First-principles data

Compound; Space group; System; Theory; Mean Ga 2p3/2 BE (with core hole) [eV]; Range of Ga 2p3/2 core-level binding energies across sites [eV]
tetragonal Ag1 Ca2 Ga7; P4̄m2; element: Ga; r²SCAN, with a core hole; 1116.41; 0.31